Computed values

La3Ni4P4 (Immm), (017) surface, no spin by r²SCAN -> workfunction 3.56 eV